Calculated properties

| compound | system | method | remark | O 1s BE shift (initial state only) vs. mean O BE of the defect-free film [eV] | O 1s BE shift (initial state only, same atom, defective minus pristine) [eV] |
|---|---|---|---|---|---|
| underdense amorphous InGaZnO<sub>4</sub> of density 5.24 g/cm³ | O atom (bonded to 1 In, 1 Ga and 1 Zn; 3.20 Å from the defect) at interstitial H (charge -1; as a hydroxyl; nearest metals Zn at 2.4 Å, In at 2.6 Å, In at 3.0 Å, Ga at 3.2 Å and Ga at 3.2 Å) | r2SCAN meta-GGA | not checked against measurements; a learned potential made the glass; metals trap two of the electrons, and in HSE06 such forms are almost never as stable as charge +1; includes a lasting rearrangement of the glass; without the cell's charged background, about 0.2 eV higher per unit of positive charge; with the core hole its sign may differ | -0.07 | 0.08 |